DFT results

Within DFT (r2SCAN), tetragonal Ti-Pt-Cu compound Ti2PtCu (I4/mmm) is found to have a magnitude of e²qQ/h at the Cu site of 5.81 MHz and a Cu NQR frequency ν_NQR (highest line) of 2.90 MHz.
Within r2SCAN+rVV10, rhombohedral potassium copper antimonide (K5CuSb2) (R-3m) is found to have a magnitude of e²qQ/h at the Sb site of 10.1 MHz and a Sb NQR frequency ν_NQR (highest line) of 3.03 MHz.
Within r2SCAN+U, monoclinic cesium strontium cobalt fluoride (Cs2SrCo3F12) (C2/m) is found to have a magnitude of e²qQ/h at the Sr site of 56.6 MHz and a Sr NQR frequency ν_NQR (highest line) of 8.97 MHz.
monoclinic RbTiICl4 (C2/m) was studied in r2SCAN+rVV10, where its magnitude of e²qQ/h at the Ti site equals 7.79 MHz, its Ti NQR frequency ν_NQR (highest line) equals 1.67 MHz, its main component Vzz of the EFG tensor at I equals 28.6 ×10²¹ V/m², its asymmetry parameter of the electric field gradient at I equals 0.31, its magnitude of e²qQ/h at the I site equals 476 MHz and its I NQR frequency ν_NQR (highest line) equals 140 MHz.